L10 FeNi (P4/mmm, #123), uniaxial strain ε = +1.2% along [001] by PBEsol+SOC -> calculated VBM–CBM gap 0.00 eV
C26H18Se2 (P-1, #2), under 0.5 GPa by HSE06+D3(BJ) -> calculated VBM–CBM gap 2.61 eV
Ga5P2As2Sb (C2, #5) by r²SCAN+D3(BJ) (remark: doubtful: it includes the strain energy of another functional's geometry) -> ΔHf -0.40 eV per atom
C8H5FN4 (P-1, #2), under 3 GPa by vdW-DF3-opt2 -> average volume per atom 8.6 Å³/atom
Mg2Y6N (Fm-3m, #225), (001) in-plane biaxial strain of -0.8% by r2SCAN meta-GGA -> density of states within about 0.2 eV of the Fermi energy 0.792 states/eV per atom, total energy per atom referenced to zero strain 1.052 meV/atom, average in-plane stress (tensile positive) -0.787 GPa
CrTaNbN3 (P3m1, #156) by PET-OMat-S (machine-learned potential) (remark: without LO-TO splitting) -> maximum zone-center phonon frequency (no LO-TO splitting) 541 cm⁻¹
NbV2Si (Ama2, #40), (100) in-plane biaxial strain of +1% by r²SCAN+SOC -> average volume per atom 14.3 Å³/atom
Sr3Ca3As4N2 (P-62m, #189) by r2SCAN meta-GGA -> ΔHf -0.92 eV per atom
PtAuBi2 (P-3m1, #164) by DFT-LDA -> Debye temperature ΘD from the average sound velocity 152.7 K
ErZrCo2 (P4/mmm, #123) by DFT (PBEsol) -> a-axis length 3.179 Å, lattice parameter c 6.503 Å, D_calc 9.510 g/cm^3, nearest-neighbor distance averaged over all atoms 2.725 Å
SeO2 (P42/mbc), -3.6% uniaxial strain along [100] by HSE06+D3(BJ) -> calculated Eg^dir 5.174 eV, median photon energy hν for optical transitions 8.551 eV
Ag2CO3 (P21/m) by DFT (PBEsol) (remark: doubtful: it relaxed to a cell whose proportions differ from the given one's by over 8%) -> me* 0.78 m_0